First-principles data

According to r2SCAN ΔSCF on r2SCAN+rVV10 geometries, a surface Mo atom (bonded to 2 O and 10 Mo, and to N of the adsorbate; 1.0 Å below the adsorbate-free surface's top heavy atom) beside intact adsorbed Ti(NMe2)4 on (110) surface of molybdenum with a 2×1 superstructure of oxygen in threefold hollows at half-monolayer coverage (coverage 0.89 × 10¹⁴ cm⁻²) (remark: its lab check passed, but had no case like this; at best metastable, as a reacted form is lower) has a Mo 3d5/2 binding energy (referenced to the Fermi level, calibrated to one measured line) of 228.35 eV, a Mo 3d5/2 chemical shift referenced to the substrate's own Mo 3d5/2 line of 0.45 eV, a Mo 3d5/2 initial-state shift vs. the substrate line of 0.52 eV and a final-state contribution to the Mo 3d5/2 core-level shift relative to the substrate peak of -0.07 eV.